DFT results

Q: What does r2SCAN+rVV10 give for the etch step (*Ge)Si(OH)3 + HF(g) + H2O(g) → *GeH + H2O(g) + SiF(OH)3(g) (HF breaking the last Si-Ge back bond, with H2O as the proton's relay) on Ge(111), with one H on each top Ge atom (1.25 nm² cell)?
A: The bond length d_Ge–H in the product for the bond formed in the reaction is 1.54 Å.